First-principles data

We ran optB88-vdW//rev-vdW-DF2 on scission of surface-bound CH$_2$C(C)CO into surface-bound CH$_2$CC and CO on Ru(10$\bar{1}$5) (remark: the same calculation in rev-vdW-DF2 missed its lab check) and found that its forward barrier E$_a$,fwd, referenced to the adsorbed reactant is 0.09 eV.